Computed values

RbHgH3 (No. 221)
functional: PBE
remark: doubtful: it includes the strain energy of another functional's geometry
formation energy: 0.1 eV per atom

CrTaTe4 (P2/m)
functional: rev-vdW-DF2
formation energy: -0.2 eV per atom

YSc2N3 (No. 10)
functional: PBEsol
formation energy: -2.0 eV per atom

Ba2Sr2Ni3F14 (No. 189)
functional: PBE+U
formation energy: -3.4 eV per atom

CrHfCN (No. 123)
functional: LAK
remark: doubtful: it includes the strain energy of another functional's geometry
formation energy: -0.8 eV per atom

InGa5As6 (No. 156)
functional: PBEsol
formation energy: -0.3 eV per atom

Ca3Cr4Ga4 (No. 217)
functional: PBE
formation energy: 0.0 eV per atom

La2RuAlO6 (P4/mmm)
functional: PBE
remark: doubtful: it includes the strain energy of another functional's geometry
formation energy: -2.7 eV per atom

InGa5SbAs5 (No. 156)
functional: r2SCAN
remark: doubtful: it includes the strain energy of another functional's geometry
formation energy: -0.4 eV per atom

Be3HgS2Se2 (No. 160)
functional: PBE
remark: doubtful: it includes the strain energy of another functional's geometry
formation energy: -0.6 eV per atom

WMoSe3S (No. 156)
functional: PET-OMat-S (machine-learned potential)
remark: doubtful: it includes the strain energy of another functional's geometry
formation energy: -0.6 eV per atom

TiTaCSi (No. 160)
functional: PBE
formation energy: -0.6 eV per atom

GeRuSi (No. 216)
functional: PBE
remark: doubtful: it includes the strain energy of another functional's geometry
formation energy: -0.1 eV per atom

anti-ThCr2Si2-type Gd2BiO2
functional: PBEsol
formation energy: -2.8 eV per atom

fluorite-type Al2Cu (Fm-3m)
functional: PBEsol
formation energy: -0.2 eV per atom
measured: Al2Cu (θ, I4/mcm): formation enthalpy = -40.2 kJ/mol

YAgO2 (P-6m2), started as P-6m2
functional: WC
formation energy: -2.1 eV per atom